{"formula": "Pb2SSe", "sg": "P4/nmm", "xc": "DFT (PBEsol)", "energy of formation [eV/atom]": -0.54}
{"formula": "Ta2N", "sg": "I41/amd", "measured": "Ta2N (hexagonal): formation enthalpy -0.935 eV/atom (298 K)", "xc": "SCAN", "remark": "doubtful: it includes the strain energy of another functional's geometry", "energy of formation [eV/atom]": -0.90}
{"formula": "KHg3O2", "sg": "Pmma", "xc": "PBE+D3(BJ)", "energy of formation [eV/atom]": -0.14}
{"formula": "BiI", "sg": "P63/mmc", "measured": "BiI (C2/m): formation enthalpy -13.33 kcal/mol (298 K)", "xc": "SCAN", "remark": "doubtful: it includes the strain energy of another functional's geometry", "energy of formation [eV/atom]": 0.42}
{"formula": "rutile GeO2", "measured": "formation enthalpy -580 kJ/mol (tetragonal, 298 K)", "xc": "DFT-LDA", "energy of formation [eV/atom]": -2.06}
{"formula": "Pb3Hg2Se5", "sg": "C2/m", "xc": "revTPSS", "remark": "doubtful: it includes the strain energy of another functional's geometry", "energy of formation [eV/atom]": -0.35}
{"formula": "Ca2AgSn", "sg": "Amm2", "xc": "DFT (PBEsol)", "energy of formation [eV/atom]": -0.49}
{"formula": "6H-SiC", "case": "initially P63mc", "measured": "formation enthalpy -65.2 kJ/mol, or -0.338 eV/atom (6H, 298 K)", "xc": "r²SCAN+D3(BJ)", "remark": "doubtful: it includes the strain energy of another functional's geometry", "energy of formation [eV/atom]": -0.38}
{"formula": "low cristobalite (SiO2)", "measured": "formation enthalpy -909.5 kJ/mol (α-cristobalite, 298 K)", "xc": "DFT (PBEsol)", "energy of formation [eV/atom]": -2.77}
{"formula": "LaNi2Zn", "sg": "P63/mmc", "xc": "DFT (PBEsol)", "energy of formation [eV/atom]": -0.35}
{"formula": "MgCdIn4Te8", "sg": "F-43m", "xc": "DFT (PBE)", "energy of formation [eV/atom]": -0.34}
{"formula": "HfNbTi2O8", "sg": "Pmmm", "xc": "vdW-DF-cx", "remark": "doubtful: it includes the strain energy of another functional's geometry", "energy of formation [eV/atom]": -3.23}
{"formula": "GaAlPSb", "sg": "I212121", "xc": "rSCAN", "remark": "doubtful: it includes the strain energy of another functional's geometry", "energy of formation [eV/atom]": -0.38}
{"formula": "TiTaWAl9", "sg": "Fmm2", "xc": "DFT (PBE)", "energy of formation [eV/atom]": -0.30}
{"formula": "Ru3PtNiSi5", "sg": "P4mm", "xc": "r2SCAN meta-GGA", "energy of formation [eV/atom]": -0.44}
{"formula": "VFe2Sn", "sg": "Ama2", "xc": "MACE-MPA-0 (machine-learned potential)", "energy of formation [eV/atom]": 0.04}